Computed values

At the HSE06 on r2SCAN geometries level, an O atom (bonded to 1 In, 1 Ga and 1 Zn at 1.84 to 2.10 Å) in amorphous InGaZnO_x (In/Ga/Zn molar ratio 4/2/3) (defect-free, melt-quenched sample 1) (remark: such values missed their lab check; a learned potential made the glass) shows a C_Q (e²qQ/h) of ¹⁷O of 5.79 MHz.